DFT results

ωB97X-D3(BJ) gives the gas-phase abstraction Ir(MeCp)(chd) + H → Ir(cyclo[C(CH2)CHCHCHCH])(chd) + H2 (chd: 1,3-cyclohexadiene) a Hirshfeld atomic charge of iridium in product 1 of 0.16 e, a newly formed H–H bond length in the second product of 0.76 Å and a Mayer bond order of the new H-H bond in the second product of 1.00. ωB97X-D3(BJ) predicts that the gas-phase abstraction Ir(acac)(CO)2 + NH2 → Ir(CH3C(O)CHC(CH2)O)(CO)2 + NH3 (acac: acetylacetonate) has a Hirshfeld atomic charge of iridium in product 1 of 0.09 e, a length of the newly formed N–H bond in the second product of 1.01 Å, a N–H Mayer bond order in the second product (new bond) of 1.00 and a Hirshfeld charge of the nitrogen atom in the second product of -0.33 e. ωB97X-D3(BJ) gives the gas-phase abstraction IrH(CO)4 + H → Ir(CO)4 + H2 a Hirshfeld atomic charge of iridium in product 1 of -0.04 e, a newly formed H–H bond length in the second product of 0.76 Å and a Mayer bond order of the new H-H bond in the second product of 1.00.